Computed values

Calculations on ordered KI0.25Br0.75 [Pm-3m, No. 221] with r²SCAN+rVV10 yield a formation energy from the elements of -1.89 eV atom⁻¹. With r²SCAN, we obtain for Sn2PdRh3 [Cmmm, No. 65] a ρλ figure of merit along the worst transport axis of 15.9 ×10⁻¹⁶ Ω m². With r²SCAN, we obtain for NiFeCr2 [Pmmm, No. 47] a principal EFG component Vzz at the Fe site of 0.81 ×10²¹ V/m², a ηQ(Fe) of 0.17, a principal EFG component Vzz at the Ni site of -2.64 ×10²¹ V/m², a ηQ(Ni) of 0.26, an unsigned quadrupole coupling constant (QCC) of Ni of 10.3 MHz and a frequency of the uppermost Ni NQR line of 5.22 MHz. With r²SCAN+rVV10, we obtain for C12H6O2S2 [P21/c, No. 14] a K0 of 14 GPa. With r²SCAN, we obtain for K2Hg3IrO6 [C2/m] a N_5d(EF) of Hg in states/(eV·Hg atom) of 0.011, a N_5d(EF) of Ir in states/(eV·Ir atom) of 0.37 and a N_2p(EF) of O in states/(eV·O atom) of 0.074. With r²SCAN, we obtain for CoNi4Ga5 [P4/mmm] a ρλ figure of merit along the worst transport axis of 12.5 ×10⁻¹⁶ Ω m² and a current spin polarization of 28 %. With r²SCAN+U, we obtain for U2CaBa3O9 [P-3m1, No. 164] a hole effective mass along the c axis of 47 m0. With r²SCAN, we obtain for MnV3Ta2 [P63/mmc, No. 194] a formation energy from the elements of -0.17 eV atom⁻¹. With r²SCAN, we obtain for ZnInAsTe [R3m] a r2SCAN band gap without spin-orbit coupling of 0.68 eV. Calculations on Ga3AsTe2Se [Cm] with r²SCAN+SOC yield a r²SCAN bandgap including SOC of 0.87 eV. With r²SCAN, we obtain for RbIO3 [R3m, No. 160] a shortest I–O bond length of 1.82 Å and a shortest Rb–O bond length of 3.09 Å. Calculations on BaZnGa [P-1] with r²SCAN yield a shortest Zn–Ga bond length of 2.45 Å and a shortest Ba–Zn bond length of 3.44 Å. With r²SCAN, we obtain for Rh2Zn2Al7 [C2/m] a calculated band gap of 0.00 eV. With r²SCAN, we obtain for MoTaB2 [Amm2, No. 38] an electronic density of states at the Fermi level N(EF) of 0.37 per eV per atom. Calculations on BaCuCrF7 [C2] with r²SCAN+U shifted to the HSE06 gap yield a static refractive index n(0) of 1.55, a high-frequency relative permittivity of 2.41, a RI at 589 nm of 1.57, a birefringence in the long-wavelength limit of 0.018, a birefringence at 589 nm of 0.018 and an Abbe number of 63. Calculations on Ba4Ag6F19 [I23] with r²SCAN yield an occupation n_4d per Ag atom of 9.4, a barycentre of the filled part of the Ag 4d band referenced to the Fermi energy of -2.86 eV, an occupation n_5p per Ba atom of 6.0, a barycentre of the filled part of the Ba 5p band referenced to the Fermi energy of -10.61 eV, an occupation n_2p per F atom of 5.7 and a barycentre of the filled part of the F 2p band referenced to the Fermi energy of -3.62 eV. Calculations on TiO5S [C2/c, No. 15] with r²SCAN yield a Pugh ratio (K/G) of 1.51, a longitudinal wave velocity of 6.56 km/s, a S-wave velocity VS of 3.89 km/s, a Debye velocity of 4.31 km/s, a θ_Debye of 560 K and a lower limit of lattice thermal conductivity of 1.5 W/(m K). With r²SCAN+rVV10, we obtain for CaNTe [P21/c, No. 14] a mh* (∥ b) of 0.25 m0, a hole effective mass along the c axis of 0.82 m0 and an effective mass of holes normal to the (100) plane of 3.2 m0. Calculations on Mn5Ta4Ti [P4/mmm, No. 123] with r²SCAN yield a μ0M of 0.023 T and a spin polarization at the Fermi level of -47 %. Calculations on Sc2Zr3Al3 [Pm] with r²SCAN yield a formation energy from the elements of -0.35 eV atom⁻¹. With r²SCAN, we obtain for ZnIr2Ba [R3m, No. 160] a μ0M of 0.083 T and a spin polarization at the Fermi level of -55 %. With r²SCAN, we obtain for Sr2Au3ZnGe4 [P-4m2] a principal EFG component Vzz at the Sr site of 2.75 ×10²¹ V/m², a ηQ(Sr) of 0.20, an unsigned quadrupole coupling constant (QCC) of Sr of 20.3 MHz, a frequency of the uppermost Sr NQR line of 3.37 MHz, a principal EFG component Vzz at the Zn site of -2.68 ×10²¹ V/m² and a ηQ(Zn) of 0.00. With r²SCAN+rVV10, we obtain for ReTl2OCl5 [I4mm, No. 107] an occupation n_2p per O atom of 4.4, an oxygen 2p band centre (filled states only, valence band top at zero) of -5.63 eV, an occupation n_3p per Cl atom of 5.3 and a chlorine 3p band centre (filled states only, valence band top at zero) of -3.48 eV. Calculations on WTa14Ti [Cmmm, No. 65] with r²SCAN yield a cell volume per atom of 17.8 Å³/atom. With r²SCAN+rVV10, we obtain for Hf3Te4 [C2/m, No. 12] an imaginary part of the interband dielectric function at 3 eV of 9.5 and an imaginary part of the interband dielectric function at 5 eV of 9.5. With r²SCAN, we obtain for CsCeO5As [C2/c, No. 15] an occupation n_5p per Cs atom of 5.9, a cesium 5p band centre (filled states only, valence band top at zero) of -5.83 eV, an occupation n_5d per Ce atom of 1.4, a cerium 5d band centre (filled states only, valence band top at zero) of -2.66 eV, an occupation n_4f per Ce atom of 0.9 and a cerium 4f band centre (filled states only, valence band top at zero) of -1.02 eV. With r²SCAN, we obtain for SrPdP2O8 [P-3, No. 147] a Pugh ratio (K/G) of 1.46, a longitudinal wave velocity of 5.42 km/s, a S-wave velocity VS of 3.24 km/s, a Debye velocity of 3.59 km/s, a θ_Debye of 466 K and a lower limit of lattice thermal conductivity of 1.3 W/(m K). Calculations on Ba4In3 [R-3] with r²SCAN yield a K0 of 22 GPa. With r²SCAN, we obtain for ZnCaTeO5 [C2/c, No. 15] a density ρ of 5.02 g/cm³. With r²SCAN+rVV10, we obtain for Cu2TlICl2 [P21/m, No. 11] a shortest Cu–Cl bond length of 2.35 Å, a shortest Cu–I bond length of 2.64 Å and a shortest Tl–Cl bond length of 3.07 Å. With r²SCAN, we obtain for Ga6Zn2Ba [P4/mmm, No. 123] an ε′(633 nm) of -9.4 and an imaginary part of the dielectric constant at a wavelength of 633 nm of 29. With HSE06, we obtain for AlKS4 [P-1, No. 2] a calculated direct gap Eg^dir of 3.03 eV and a calculated band gap including spin-orbit coupling of 2.79 eV.